First-principles data

| Crystal | Space group | Theory | Remark | Energy of mixing from SrPtAs2 and SrPtSb2 in the Cmcm structure [meV/atom] |
|---|---|---|---|---|
| Pt₂Sr₂Sb₃As | Amm2 | PBEsol | doubtful: the cell and its end members may not have kept one structure | -4.537 |